Formula, Symmetry, System, Theory, Mean outward shift of the defect site's first shell of neighbours [Å], Largest shift of a host atom [Å]
Ba2Mg3AlGe4, "P-4m2, No. 115", "neutral vacant Ba site, 30 atoms per supercell", r2SCAN meta-GGA, -0.053, 0.650